Computed values

Formula & Case & Theory & Remark & Relaxation contribution to the O 1s chemical shift with respect to the substrate peak [eV] \\
\hline
hydroxylated wurtzite ZnO(0001), with 5.6 bridging OH per nm² & surface O atom (bonded to H and Zn, and to Ga of the adsorbate; 0.5 Å above the adsorbate-free surface's top heavy atom) beside the adsorbed product of the step O-GaMe2* + H2O → O-GaMe(OH)* + CH4 (earlier: GaMe3 binds at O-H and loses Me as CH4), coverage 0.92 per nm² & r2SCAN ΔSCF on r2SCAN+rVV10 geometries & its lab check passed, but had no case like this; the slab has an unscreened polarization field; the product may have lower forms & 1.16 \\